Calculated properties

Formula	Symmetry	Theory	Average volume per atom [Å3/atom]
GaAlSe3	R3c	PET-MAD-S 1.6+D3(BJ) (machine-learned potential)	20.7
SnGe2SiO8	P-1	PBEsol	9.7